First-principles data

Compound  Space group  System  Functional  Phonon-limited TCR at 300 K (r2SCAN, including any SOC correction) [% per K]
rhombohedral Sc₄GeTe₃  R3̄m  spin-orbit: if heavy  Ziman's formula (on r2SCAN's electron-phonon coupling, with PBEsol's spin-orbit correction)  0.353
Sr5Ni2Bi  I4/mcm  -  Ziman's formula (on r2SCAN's electron-phonon coupling, with PBEsol's spin-orbit correction)  0.339
orthorhombic HfSi₂ (hafnium disilicide)  Fddd  spin-orbit: if heavy  Ziman's formula (on r2SCAN's electron-phonon coupling, with PBEsol's spin-orbit correction)  0.393
tetragonal Hf₂In₅  P4/mbm  -  Ziman's formula (on r2SCAN's electron-phonon coupling, with PBEsol's spin-orbit correction)  0.349